DFT results

| Crystal | Space group | Case | Theory | Remark | Result |
|---|---|---|---|---|---|
| C6H6In2Cl2Se4 | P-1 | at 1 GPa | r2SCAN+D4 | - | electron effective mass 1.00 m₀ |
| H$_{8}$N$_{2}$S$_{2}$Sn$_{4}$ | No. 15 | (001) in-plane biaxial strain of +2% | r2SCAN+rVV10 | - | longest H bond length in the first coordination shell 1.718 Å; lattice strain perpendicular to the (001) planes -0.840 % |
| HgPb3Se2Te2 | R3m | - | PET-MAD-S 1.6 (machine-learned potential) | - | enthalpy of formation -0.46 eV per atom |
| Au$_{3}$Ca$_{2}$P | No. 166 | cell parameters taken from Ca$_{2}$Rh$_{3}$P | DFT-LDA | - | electronic density of states near the Fermi level (within about 0.2 eV) 0.348 states/eV per atom |
| ordered Hg$_{0.75}$Zn$_{0.25}$S | No. 38 | Imm2 ordered phase | BEEF-vdW | doubtful: it includes the strain energy of another functional's geometry | ΔE relative to the P$\bar{4}$3m configuration 11.75 meV atom⁻¹ |
| AlMo$_{4}$W | No. 12 | - | DFT (r2SCAN) | - | mean atomic volume 15.5 Å³/atom |
| Bi$_{3}$O$_{9}$Ru$_{2}$Sc | No. 12 | - | DFT (PBEsol) | - | enthalpy of formation -1.31 eV per atom |
| ordered Zr$_{0.5}$Ti$_{0.5}$PtSi | No. 160 | - | HSEsol | - | calculated lowest direct bandgap 2.139 eV |
| MoSeTe | Pm | -1.5% biaxial strain in the (001) plane, other dimensions held | MS1 | - | calculated band gap E$_{g}$ 0.00 eV |
| AuAlSe2 | R-3m | - | PET-OMAD-S (machine-learned potential) | - | lowest optical-branch frequency at the BZ center (negative for an imaginary mode) 72.57 cm-1 |
| NbS$_{8}$TaWZr | No. 8 | - | rev-vdW-DF2 | - | enthalpy of formation -1.17 eV per atom |
| TiMnPtAl | F-43m | - | WC | doubtful: the gap is so narrow that the bands may be inverted | direction-averaged hole mass m$_{h}$ (harmonic mean) 0.299 m₀ |